DFT-r2SCAN run on iron monoaluminide (Pm-3m, cubic), under uniaxial tension along [111], all other stress components relaxed (remark: a lower, probably false magnetic state was set aside; run without spin, though a magnetic state lies lower at the highest stress; past the first instability in r2SCAN) finished: strain energy (at 32.5% tensile strain) = 548.9 meV/atom